[r²SCAN+rVV10] tetragonal MgZrN2(105) in I41/amd: surface formation energy = 1.87 J/m^2
[r2SCAN] CaHfIr2 in Fm-3m, (110) surface: surface formation energy = 1.44 J/m^2
[r2SCAN] tetragonal SrPd4Si4(110) in I4/m: surface formation energy = 1.08 J/m^2
[r2SCAN] cubic InAl3P4(110) in P-43m: surface formation energy = 0.95 J/m^2
[r2SCAN] monoclinic Cu8In7AlSe8S8(10-1) in C2: surface formation energy = 0.53 J/m^2
[r²SCAN+rVV10] tetragonal InSb2Te(310) in P4/mmm: surface formation energy = 0.47 J/m^2
[r²SCAN+rVV10] monoclinic Hg2I3Br(111) in Cm: surface formation energy = 0.15 J/m^2
[r2SCAN] Ca3Cu8Sn4 in P63mc, (10-12) surface: surface formation energy = 1.09 J/m^2
[r2SCAN] rhombohedral Cd5TeSe4(11-23) in R3m: surface formation energy = 0.40 J/m^2
[r2SCAN] rhombohedral BaGdO2(0001) in R-3m: surface formation energy = 0.39 J/m^2
[r²SCAN+rVV10] monoclinic P4Se4(011) in P21/c: surface formation energy = 0.18 J/m^2
[r²SCAN+rVV10] rhombohedral Hf4CN3(01-15) in R-3m: surface formation energy = 2.32 J/m^2
[r2SCAN] Y3Al in Pm-3m, (110) surface: surface formation energy = 1.08 J/m^2
[r2SCAN] tetragonal Ba8Sr7CdTi16O48(110) in I4mm: surface formation energy = 1.12 J/m^2
[r2SCAN] SrAg2Ga in Pnma, (101) surface: surface formation energy = 0.71 J/m^2
[r²SCAN+rVV10] orthorhombic CdIn2GeN4(010) in Pmn21: surface formation energy = 1.65 J/m^2
[r2SCAN] monoclinic CaLaGa3OS6(001) in P21: surface formation energy = 0.68 J/m^2
[r2SCAN] α-NbO2(100): surface formation energy = 1.03 J/m^2
[r2SCAN] orthorhombic Mn5Ir(001) in Cmmm: surface formation energy = 2.06 J/m^2
[r2SCAN] orthorhombic Y2Ni4Ga3(110) in Cmce, non-spin-polarized: surface formation energy = 1.44 J/m^2
[r2SCAN] orthorhombic HfPtGe(112) in Pnma: surface formation energy = 1.70 J/m^2
[r2SCAN] Bi2W2O9 in Pbcn, (211) surface: surface formation energy = 0.72 J/m^2
[r²SCAN+U+rVV10] orthorhombic NiSc4O8(001) in Cmmm, non-spin-polarized (remark: perhaps lowered by a distortion): surface formation energy = 0.81 J/m^2
[r2SCAN] full-Heusler ScCo2Ge(111): surface formation energy = 1.91 J/m^2